DFT results

Crystal  Space group  System  Theory  Remark  Result
MgHfAgZn  F-43m, No. 216  -  revTPSS  -  formation energy per atom -0.10 eV per atom
Ba2RuAlO6  Fm-3m  +3% shear strain between [110] and [001]  HSE12  not the ground state  lowest optical-branch frequency at the BZ center (negative for an imaginary mode) 138.2 cm^-1